Calculated properties

Y(OH)2Cl in P21/m, No. 11 was studied in r2SCAN+rVV10, where its density equals 3.76 g/cm³, its energy above competing phases equals -57 meV/atom and its cohesive energy equals 5.03 eV/atom.

Within the learned potential PET-MAD, at its own relaxed structure and not DFT's, KGa3O5 in R32 is found to have a volume, as a learned potential alone relaxes it of 11.21 Å³ per atom, a formation energy, as a learned potential alone relaxes it of -2.059 eV per atom and an energy above rivals, as a learned potential alone relaxes it of 16 meV per atom.